## Al3 Lu1 [Pm$\bar{3}$m, cubic], added Cl atom, Al-site kick-out, with the displaced Al kept in the cell
PBEsol results
remark: not checked against measurements; a host atom left its site as it relaxed; may not be converged with the cell's size
formation energy relative to the most stable Cl site in the extreme Al-rich limit, where a native defect has zero formation energy: 1.74 eV
formation energy relative to the most stable Cl site in the extreme Lu-rich limit, where a native defect has zero formation energy: 1.93 eV
defect formation energy relative to the lowest-energy Cl site, with chemical potentials halfway between their extremes: 1.47 eV